Simulation summary

r2SCAN gives an O atom (bonded to 1 In, 1 Ga and 2 Zn; 3.68 Å from the defect) at interstitial H (charge -1; as a hydroxyl; nearest metals Zn at 2.5 Å, Ga at 2.7 Å, In at 2.9 Å, Ga at 3.3 Å and Ga at 3.6 Å) in amorphous InGaZnO4 of low density (5.24 g/cm³) (remark: such values missed their lab check; a learned potential made the glass; metals trap two of the electrons, and in HSE06 such forms are almost never as stable as charge +1; includes a lasting rearrangement of the glass) a quadrupole coupling C_Q of ¹⁷O of 3.08 MHz and a field-gradient asymmetry η of 0.29.
LAK on r2SCAN geometries gives an O atom (bonded to 1 In and 2 Zn at 1.89 to 2.08 Å) in amorphous In-Ga-Zn oxide (In:Ga:Zn = 2:1:2) (defect-free, quenched sample 1) (remark: such values missed their lab check; a learned potential made the glass) a quadrupole coupling C_Q of ¹⁷O of 4.12 MHz.
r2SCAN with semicore states predicts that an O atom (bonded to 3 In and 1 Zn at 2.01 to 2.26 Å) in amorphous In-Zn oxide (In:Zn = 1:1) (defect-free, quenched sample 2) (remark: such values missed their lab check; a learned potential made the glass) has a quadrupole coupling C_Q of ¹⁷O of 2.53 MHz.
HSE06 on r2SCAN geometries gives an O atom (bonded to 2 In and 2 Ga; 3.05 Å from the defect) at interstitial H (charge +1; as a hydroxyl; nearest metals Ga at 2.5 Å, Ga at 2.5 Å, Ga at 2.7 Å, Ga at 3.3 Å and Ga at 3.5 Å) in amorphous In-Ga oxide (In:Ga = 1:2) (remark: such values missed their lab check; a learned potential made the glass) a quadrupole coupling C_Q of ¹⁷O of -2.90 MHz.
HSE06 on r2SCAN geometries predicts that an O atom (bonded to 3 Ga; 3.18 Å from the defect) at an O vacancy holding two H (charge 0; as two H on metals; the missing O was bonded to 4 Ga; nearest metals Ga at 1.8 Å, Ga at 2.1 Å, Ga at 2.2 Å, Ga at 2.3 Å and Ga at 3.2 Å) in amorphous form of Ga<sub>2</sub>O<sub>3</sub> (remark: such values missed their lab check; a learned potential made the glass) has a quadrupole coupling C_Q of ¹⁷O of 5.92 MHz.
LAK on r2SCAN geometries predicts that an O atom (neighbours Ga at 1.84 Å (which has 4 O), Ga at 1.89 Å (4 O), In at 2.23 Å (5 O); 2.31 Å from the defect) at interstitial H (charge -1; as H on metal; nearest metals Ga at 1.6 Å, In at 1.8 Å, Ga at 3.3 Å, In at 3.3 Å and In at 3.5 Å) in amorphous In-Ga oxide (In:Ga = 1:1) (remark: such values missed their lab check; a learned potential made the glass; usually not the lowest form at this charge; includes a lasting rearrangement of the glass) has a quadrupole coupling C_Q of ¹⁷O of 4.90 MHz and a field-gradient asymmetry η of 0.31.
LAK on r2SCAN geometries predicts that an O atom (bonded to 1 In and 2 Zn at 1.89 to 2.06 Å) in amorphous oxide with a metal composition of In:Ga:Zn = 3:1:2 (quenched structure 1, no defects) (remark: such values missed their lab check; a learned potential made the glass) has a quadrupole coupling C_Q of ¹⁷O of 4.24 MHz.
LAK on r2SCAN geometries gives an O atom (bonded to 2 In, 1 Ga and 1 Zn; 3.46 Å from the defect) at an O vacancy (charge 0; the missing O was bonded to 3 In; nearest metals In at 1.3 Å, In at 2.2 Å, In at 3.0 Å, Zn at 3.3 Å and In at 3.3 Å) in amorphous oxide with a metal composition of In:Ga:Zn = 5:1:6 (remark: such values missed their lab check; a learned potential made the glass; includes a lasting rearrangement of the glass) a quadrupole coupling C_Q of ¹⁷O of -1.74 MHz.
r2SCAN with semicore states gives an O atom (bonded to 1 In, 1 Ga and 1 Zn at 1.84 to 2.16 Å) in amorphous oxide with a metal composition of In:Ga:Zn = 1:3:2 (quenched structure 2, no defects) (remark: such values missed their lab check; a learned potential made the glass) a quadrupole coupling C_Q of ¹⁷O of 5.29 MHz.
LAK on r2SCAN geometries gives an O atom (bonded to 4 Zn; to 1 In and 3 Zn without the defect; 3.88 Å from the defect) at an O vacancy (charge +2; the missing O was bonded to 1 In and 3 Zn; nearest metals Zn at 2.0 Å, Zn at 2.3 Å, In at 2.6 Å, Zn at 2.7 Å and Zn at 3.3 Å) in amorphous InZnO_x (In/Zn = 1/3) (remark: such values missed their lab check; a learned potential made the glass) a quadrupole coupling C_Q of ¹⁷O of -2.92 MHz.
r2SCAN gives an O atom (bonded to 1 In, 1 Ga and 2 Zn; 2.99 Å from the defect) at an O vacancy (charge 0; the missing O was bonded to 2 In and 1 Ga; nearest metals Ga at 1.4 Å, In at 1.8 Å, In at 2.3 Å, Zn at 2.7 Å and Zn at 3.4 Å) in amorphous In-Ga-Zn oxide (In:Ga:Zn = 4:2:3) (remark: such values missed their lab check; a learned potential made the glass; the sign means little, as η is near 1) a quadrupole coupling C_Q of ¹⁷O of -4.03 MHz and a field-gradient asymmetry η of 0.90.
r2SCAN predicts that an O atom (bonded to 2 Ga and 1 Zn; 3.13 Å from the defect) at interstitial H (charge +1; as a hydroxyl; nearest metals Ga at 2.4 Å, Zn at 2.6 Å, Zn at 2.8 Å, Ga at 2.8 Å and In at 3.0 Å) in amorphous oxide with a metal composition of In:Ga:Zn = 1:1:2 (remark: such values missed their lab check; a learned potential made the glass) has a quadrupole coupling C_Q of ¹⁷O of -4.18 MHz and a field-gradient asymmetry η of 0.44.
HSE06 on r2SCAN geometries gives an O atom (bonded to 2 In, 1 Ga and 1 Zn at 1.93 to 2.32 Å) in amorphous oxide with a metal composition of In:Ga:Zn = 1:2:1 (quenched structure 3, no defects) (remark: such values missed their lab check; a learned potential made the glass) a quadrupole coupling C_Q of ¹⁷O of 3.29 MHz.
r2SCAN gives an O atom (bonded to 1 Ga and 3 Zn; 3.20 Å from the defect) at an O vacancy holding two H (charge +2; as one H on metal and a hydroxyl; the missing O was bonded to 2 Ga and 1 Zn; nearest metals Ga at 1.8 Å, Zn at 1.9 Å, Ga at 2.0 Å, Ga at 3.2 Å and Ga at 3.4 Å) in amorphous oxide with a metal composition of In:Ga:Zn = 1:1:4 (remark: such values missed their lab check; a learned potential made the glass) a quadrupole coupling C_Q of ¹⁷O of -2.05 MHz and a field-gradient asymmetry η of 0.14.
r2SCAN gives an O atom (bonded to 3 In and 1 Ga; 2.75 Å from the defect) at an O vacancy holding one H (charge +1; as H on metal; the missing O was bonded to 2 In, 1 Ga and 1 Zn; nearest metals In at 2.1 Å, Zn at 2.2 Å, In at 2.2 Å, Ga at 2.4 Å and In at 3.6 Å) in amorphous oxide with a metal composition of In:Ga:Zn = 10:1:1 (remark: such values missed their lab check; a learned potential made the glass) a quadrupole coupling C_Q of ¹⁷O of 2.78 MHz and a field-gradient asymmetry η of 0.88.
LAK on r2SCAN geometries predicts that an O atom (bonded to 2 In and 2 Zn at 1.95 to 2.20 Å) in amorphous oxide with a metal composition of In:Ga:Zn = 5:1:3 (quenched structure 4, no defects) (remark: such values missed their lab check; a learned potential made the glass) has a quadrupole coupling C_Q of ¹⁷O of -1.72 MHz.